First-principles data

We ran PET-OMat-S (machine-learned potential) on Co2Ni3Al2 [C2/m] and found that its Voigt–Reuss–Hill shear modulus is 72.44 GPa, its isotropic Young's modulus in the Voigt–Reuss–Hill (VRH) scheme is 190.5 GPa, its Voigt-Reuss-Hill Poisson ratio ν_VRH is 0.315, its polycrystalline longitudinal elastic wave velocity vl is 6.100 km/s, its polycrystalline transverse sound velocity is 3.171 km/s and its Debye characteristic temperature from elastic data is 468.7 K.